DFT results

DFT (r2SCAN) run on Ba2TaIrO6 (P4/mmm, tetragonal) finished: calculated energy gap = 0.00 eV
HSE03 run on Cs2BaSi4 (Ima2, orthorhombic) finished: calculated energy gap = 1.49 eV
hybrid DFT (HSE06) run on YPaO4 (I4_1/amd, tetragonal), ε_biax = +4.5% in the (001) plane finished: calculated energy gap = 4.07 eV
DFT (PBEsol) run on ThGeS (I4/mmm, tetragonal) finished: calculated energy gap = 0.00 eV